Simulation summary

Crystal	Symmetry	Functional	Volume per atom [Å³ per atom]
Al3GaO6	R3	PET-MAD-S 1.6 (machine-learned potential)	8.8